Calculated properties

At the r2SCAN+rVV10 level, an AgAlO₂(10-10) [P6₃/mmc]/CuGaSe₂(101) [I-42d] junction shows an interface separation energy of 0.650 J m⁻², a shortest nearest-neighbor distance across the interface of 1.90 Å and an interface dipole potential of -0.828 eV. According to HSE06 with r2SCAN's spin-orbit shift, CH on ZrSeS (remark: unreliable, as it has next to no gap) has a calculated bandgap of ZrSeS of 1.38 eV and a calculated bandgap of CH of 4.32 eV. At the r2SCAN level, Sc4AlN3 [P63/mmc] (wavelength: 450, thickness: 10) shows a b* (yellowness/blueness) of 4, a chroma of 5, a flat-surface absorptance averaged over the solar spectrum of 54 %, a luminous transmittance in daylight (10 nm film) of 52 %, a hyperbolic bandwidth of 0.35 eV and a difference in %R between polarizations (λ = 450 nm) of 0 points. According to r2SCAN+rVV10 with HSE06 band edges, RbTmS₂(10-14) [R-3m] grown on ZrSe₂(0001) [P-3m1], coincidence cell 2 (remark: 4f levels left out) has a valence band lineup (RbTmS₂ measured from ZrSe₂) of 0.0806 eV and a conduction band lineup (RbTmS₂ measured from ZrSe₂) of 2.42 eV. According to r2SCAN+rVV10, Pnma CaTiO3(010) on P4bm Ba2TiSi2O8(100) has an interface separation energy of 0.890 J m⁻², a shortest nearest-neighbor distance across the interface of 1.95 Å and an interface dipole potential of 1.20 eV. At the HSE06 + spin-orbit coupling level, Al0.6875Ga0.3125As0.875P0.125/GaAs on GaAs(001) shows a conduction band lineup (GaAs measured from Al₀.₆₈₇₅Ga₀.₃₁₂₅As₀.₈₇₅P₀.₁₂₅) of -0.197 eV, a valence band lineup (Al₀.₆₈₇₅Ga₀.₃₁₂₅As₀.₈₇₅P₀.₁₂₅ measured from GaAs) of -0.447 eV, a calculated bandgap of Al₀.₆₈₇₅Ga₀.₃₁₂₅As₀.₈₇₅P₀.₁₂₅ of 1.95 eV and a calculated bandgap of GaAs of 1.30 eV. At the r2SCAN+rVV10 level, Fm-3m ThP(100) on Fm-3m Cu(111), fit 3 shows an interface separation energy of 2.04 J m⁻², a shortest nearest-neighbor distance across the interface of 2.35 Å and a contact potential of -2.05 eV. At the r2SCAN+rVV10 level, an Ag₃Sn(100) [Pmmn]/Pd₃Te₂(021) [Cmcm] junction shows an interface separation energy of 1.40 J m⁻², a shortest nearest-neighbor distance across the interface of 2.59 Å and a contact potential of -0.223 eV. At the r2SCAN+rVV10 level, a Na₂Se(110) [Fm-3m]/InOF(011) [Fddd] junction shows an interface separation energy of 0.993 J m⁻², a shortest nearest-neighbor distance across the interface of 2.18 Å and an interface dipole potential of -0.917 eV. According to r2SCAN+rVV10 with HSE06 band edges, BaTe₂(112) [I4/mcm] grown on InSe(0001) [R3m] has a valence band lineup (BaTe₂ measured from InSe) of 1.30 eV and a conduction band lineup (BaTe₂ measured from InSe) of 1.25 eV. At the r2SCAN+rVV10 level, a La₂TiO₅(001) [Pnma]/SiGe(110) [F-43m] junction shows an interface separation energy of 1.82 J m⁻², a shortest nearest-neighbor distance across the interface of 1.67 Å and an interface dipole potential of -2.64 eV. At the r2SCAN+rVV10 level, a ZrSe₃(001) [P2₁/m]/BaO(100) [Fm-3m] junction shows an interface separation energy of 0.413 J m⁻², a shortest nearest-neighbor distance across the interface of 3.56 Å and an interface dipole potential of 1.48 eV. At the r2SCAN level, Ta2Si [I4/mcm] shows a ρ of 13.48 g/cm3, a formation energy with respect to competing phases of -4 meV atom⁻¹, a cohesive energy per atom of 7.47 eV atom⁻¹ and a density of states at the Fermi energy of 0.47 per eV per atom. In experiments on Ta2Si (I4/mcm), the density is 13.54 g/cm³ (tetragonal, theoretical density). At the r2SCAN+rVV10 with HSE06 band edges level, I4/mmm La2O2Te(103) on Pn-3m Cu2O(110) shows a valence band lineup (La₂O₂Te measured from Cu₂O) of 0.194 eV and a conduction band lineup (La₂O₂Te measured from Cu₂O) of 0.859 eV. At the r2SCAN+rVV10 level, a SrPd₂(100) [Fd-3m]/YCuO₂(10-10) [P6₃/mmc] junction shows a shortest nearest-neighbor distance across the interface of 2.17 Å and an interface dipole potential of 0.0821 eV. According to r2SCAN+rVV10 with HSE06 band edges, SrTiO₃(100) [Pm-3m] grown on AlGaAs₂(001) [P-4m2] [zincblende (100)], coincidence cell 2 has a valence band lineup (SrTiO₃ measured from AlGaAs₂) of -2.46 eV and a conduction band lineup (SrTiO₃ measured from AlGaAs₂) of -0.870 eV. According to r2SCAN, hexagonal Ir₃Zr₅ [P6₃/mcm] has a ρ of 11.10 g/cm3, a formation energy with respect to competing phases of 10 meV atom⁻¹, a cohesive energy per atom of 7.04 eV atom⁻¹ and a density of states at the Fermi energy of 0.83 per eV per atom. At the HSE06 + spin-orbit coupling level, a Si₁₋ₓGeₓ (x = 0.90625)/Si₁₋ₓGeₓ (x = 0.28125) heterostructure on Ge(110) shows a conduction band lineup (Si₀.₇₁₈₇₅Ge₀.₂₈₁₂₅ measured from Si₀.₀₉₃₇₅Ge₀.₉₀₆₂₅) of -0.253 eV, a valence band lineup (Si₀.₀₉₃₇₅Ge₀.₉₀₆₂₅ measured from Si₀.₇₁₈₇₅Ge₀.₂₈₁₂₅) of 0.352 eV, a calculated bandgap of Si₀.₀₉₃₇₅Ge₀.₉₀₆₂₅ of 0.749 eV and a calculated bandgap of Si₀.₇₁₈₇₅Ge₀.₂₈₁₂₅ of 0.848 eV. According to r2SCAN+rVV10, a W₂C(010) [Pbcn]/Ba₄Sb₂O(101) [I4/mmm] junction has a shortest nearest-neighbor distance across the interface of 2.70 Å. According to HSE06 + spin-orbit coupling, a Si₁₋ₓGeₓ (x = 0.53125)/Si₁₋ₓGeₓ (x = 0.375) heterostructure on Ge(001) has a conduction band lineup (Si₀.₆₂₅Ge₀.₃₇₅ measured from Si₀.₄₆₈₇₅Ge₀.₅₃₁₂₅) of -0.150 eV, a valence band lineup (Si₀.₄₆₈₇₅Ge₀.₅₃₁₂₅ measured from Si₀.₆₂₅Ge₀.₃₇₅) of 0.0699 eV, a calculated bandgap of Si₀.₄₆₈₇₅Ge₀.₅₃₁₂₅ of 0.684 eV and a calculated bandgap of Si₀.₆₂₅Ge₀.₃₇₅ of 0.604 eV. According to r2SCAN+rVV10 with HSE06 band edges, monolayer CH stacked on monolayer MoₓW₁₋ₓTe₂ (x = 0.25) (remark: this method failed a lab check: barrier for holes) has a valence band lineup (Mo₀.₂₅W₀.₇₅Te₂ measured from CH) of 0.586 eV. According to r2SCAN+rVV10 with HSE06 band edges, Ca₂PI(10-14) [R-3m] grown on Ge(100) [Fd-3m] has a valence band lineup (Ca₂PI measured from Ge) of -1.41 eV and a conduction band lineup (Ca₂PI measured from Ge) of 0.240 eV. At the r2SCAN+rVV10 level, a NdHg(100) [Pm-3m]/SrBi₂Ta₂O₉(100) [Cmc2₁] junction (remark: this method failed a lab check: work of separation) shows an interface separation energy of 3.87 J m⁻². At the r2SCAN+rVV10 with HSE06 band edges level, Fm-3m PbSe(111) on P-421m BaSe3(100) shows a valence band lineup (PbSe measured from BaSe₃) of 0.770 eV and a conduction band lineup (PbSe measured from BaSe₃) of -0.776 eV.